Compound, Space group, Method, Formation energy [eV per atom]
C18H13N3O, "P-1, #2", r²SCAN+rVV10, -0.02